First-principles data

Cu₂P in P4/nmm; PBEsol (remark: without LO-TO splitting); highest-frequency Γ mode without LO–TO splitting: 373 cm-1
Ru3Co2 in P-3m1, (10-10) surface, 9.1 Å film; PBEsol; average nearest-neighbour interatomic distance: 2.480 Å; extent of the slab's atomic coordinates along the surface normal: 7.636 Å; shortest nearest-neighbor distance: 2.364 Å
BaGa₂B₂O₇ in Cmcm, neutral missing gallium atom (v_Ga), 24-atom supercell, referenced to the pure elements; PET-OMat-S (machine-learned potential); ΔEf: 9.47 eV
(010) Co₃NiCu₃ surface in Imm2, 7.0 Å thin film; PBEsol; density of states within about 0.2 eV of the Fermi energy: 0.918 states/eV per atom; degree of spin polarisation around EF: -59.52 %; maximum site-projected spin moment: 1.835 μ_B